SrZn2N2 (P-3m1) was studied in the Wannier-Mott model (on r2SCAN's masses and permittivity) (remark: by the Wannier-Mott model), where its calculated binding energy of the exciton that the optical gap counts equals 0.02 eV.